DFT results

Calculations on NiPd2IrSi2 (P3m1) with r2SCAN yield an electronic density of states near the Fermi level (within about 0.2 eV) of 0.352 states/eV per atom.
With r2SCAN, we obtain for Ni2LaGe2 (I4/mmm) (uniaxially strained by +1% along [001]) an electronic density of states near the Fermi level (within about 0.2 eV) of 0.762 states/eV per atom, an energy difference ΔE with respect to the unstrained lattice of 0.575 meV/atom and a uniaxial stress (tension positive) of 0.888 GPa.
Calculations on ReNbGe2Si2 (Cm) (biaxially strained by +0.5% in the (001) plane) with PBEsol yield an electronic density of states near the Fermi level (within about 0.2 eV) of 0.250 states/eV per atom, an energy difference ΔE with respect to the unstrained lattice of 0.842 meV/atom and a ⟨σ_∥⟩ (tension positive) of 2.045 GPa.
With PBE+D3(BJ), we obtain for PtTiTe4 (P2/m) an electronic density of states near the Fermi level (within about 0.2 eV) of 0.591 states/eV per atom, a degree of spin polarisation around E_F of 19.21 % and a largest on-site spin moment of 0.183 Bohr magnetons.
Calculations on ReMoS4 (R3m) (P = 3 GPa) with PBE+D3(BJ) yield an electronic density of states near the Fermi level (within about 0.2 eV) of 0.583 states/eV per atom.
With LAK, we obtain for TaHfN2 (P-6m2) an electronic density of states near the Fermi level (within about 0.2 eV) of 0.516 states/eV per atom and an average Fermi velocity of 3.299 10⁵ m/s.
With LDA, we obtain for NbRuBa2O6 (P4/mmm) (under biaxial strain of +3% in the (110) plane, other dimensions fixed) an electronic density of states near the Fermi level (within about 0.2 eV) of 0.390 states/eV per atom, a degree of spin polarisation around E_F of -7.91 %, a largest on-site spin moment of 0.599 Bohr magnetons, an energy difference ΔE with respect to the unstrained lattice of 29.39 meV/atom and a ⟨σ_∥⟩ (tension positive) of 11.84 GPa.
With LDA, we obtain for NbVN2 (P-3m1) (fixed VMoN2 cell) an electronic density of states near the Fermi level (within about 0.2 eV) of 0.426 states/eV per atom and an average Fermi velocity of 2.897 10⁵ m/s.
With r²SCAN+D3(BJ), we obtain for ReVSTe3 (P3m1) (P = 3 GPa) an electronic density of states near the Fermi level (within about 0.2 eV) of 0.896 states/eV per atom.
With r2SCAN, we obtain for Co6NbTa (P-6m2) (uniaxially strained by +2.4% along [0001]) an electronic density of states near the Fermi level (within about 0.2 eV) of 0.845 states/eV per atom, an energy difference ΔE with respect to the unstrained lattice of 8.031 meV/atom and a uniaxial stress (tension positive) of 9.321 GPa.
Calculations on half-Heusler RuTiSb with LDA yield an electronic density of states near the Fermi level (within about 0.2 eV) of 1.432 states/eV per atom and an average Fermi velocity of 2.354 10⁵ m/s.
With PBE, we obtain for MoNbS3 (P21/m) (sheared by +2.25% between the [001] and [010] axes) an electronic density of states near the Fermi level (within about 0.2 eV) of 0.362 states/eV per atom, an energy difference ΔE with respect to the unstrained lattice of 1.583 meV/atom and a σ_shear of 1.303 GPa.
Calculations on α-Sn (Fd-3m) with PBEsol+SOC yield an electronic density of states near the Fermi level (within about 0.2 eV) of 0.082 states/eV per atom.
Calculations on BVSi2 (R3m) (P = 2 GPa) with PBE yield an electronic density of states near the Fermi level (within about 0.2 eV) of 0.447 states/eV per atom and an average Fermi velocity of 4.647 10⁵ m/s.
With PBEsol, we obtain for ReWTa (Amm2) an electronic density of states near the Fermi level (within about 0.2 eV) of 0.504 states/eV per atom.
With AM05, we obtain for NbSiC2 (P63mc) an electronic density of states near the Fermi level (within about 0.2 eV) of 0.420 states/eV per atom.